r²SCAN+U run on NaCu3F7 (C2/c) finished: calculated smallest direct gap = 3.06 eV
r²SCAN+U run on perovskite InCrO3 finished: spin-spiral energy gain over the lowest collinear state = 0.0 meV per magnetic atom, fraction of the spin-twist energy cost canceled by competing exchange interactions = 0.00 %, deviation from collinearity of the nearest mutually rotated spins in the spin spiral = 0.00 degrees, turn angle per unit length of the magnetic spiral = 0 ° per nm
DD-r²SCANH with spin-orbit coupling run on Al2TeS2 (I4_1md) finished: minimum direct energy gap less the fundamental gap with the dielectric-dependent hybrid DD-r²SCANH = 0.08 eV
derived from the RPA on formation and cohesion (on r²SCAN's orbitals) run on MgSnF6 (R-3) finished: ΔEf per F atom (RPA) = -4.15 eV
derived from the RPA on a second structure type (on r²SCAN's orbitals) run on B3 MgSe finished: unsigned energy difference vs. the rock salt polymorph (RPA) = 10 meV atom⁻¹
r²SCAN+rVV10 run on As2TeS2 (C2/m) finished: calculated band gap Eg = 1.06 eV
r2SCAN run on lakargiite (CaZrO3) finished: ρ = 4.62 g/cc, decomposition energy (negative if stable) = -20 meV atom⁻¹, cohesive energy = 6.85 eV per atom [measured: density 4.621 g/cm³ (perovskite type, X-ray cell volume)]
r2SCAN run on Y2PS (R-3m) finished: ρ = 4.53 g/cc, decomposition energy (negative if stable) = -5 meV atom⁻¹, cohesive energy = 5.79 eV per atom, DOS(EF) = 0.31 per eV per atom
r2SCAN run on infinite-layer SrCuO2 (P4/mmm) finished: compression modulus = 124 GPa
r2SCAN run on rhombohedral YOF (R-3m) finished: ρ = 5.23 g/cc, decomposition energy (negative if stable) = -28 meV atom⁻¹, cohesive energy = 6.82 eV per atom [measured: density 5.23 g/cm³ (rhombohedral, powder, X-ray density, X-ray diffraction)]
HSE06 run on Pr2RhB10 (Pbam) (remark: 4f levels left out) finished: calculated band gap Eg = 0.00 eV
r2SCAN run on Zr3V2Ge3 (P6_3/mcm) finished: ρ = 7.05 g/cc, decomposition energy (negative if stable) = 39 meV atom⁻¹, cohesive energy = 5.49 eV per atom, DOS(EF) = 0.41 per eV per atom